DFT results

Crystal	Space group	Case	Method	Theoretical band gap [eV]
LaCoGeN	P4/nmm, no. 129	(100) facet, 3.8 Å film	r2SCAN	0.00